DFT results

Formula	Symmetry	Method	Result
BaZn6Ga12	R-3m	r2SCAN meta-GGA	formation energy -0.01 eV/atom
trigonal Na2U(PO4)2	P-3, no. 147	HSE06 hybrid DFT	calculated band gap 3.59 eV
rhombohedral Rb2Ni3InF12	R-3m, no. 166	r2SCAN+U	nearest neighbours (Ni–F) 1.91 Å; nearest neighbours (In–F) 2.08 Å; nearest neighbours (Rb–F) 3.11 Å
cubic La12Co6Zn	Im-3, no. 204	r2SCAN meta-GGA	magnetisation 0.020 T; spin polarisation at Fermi level -4 %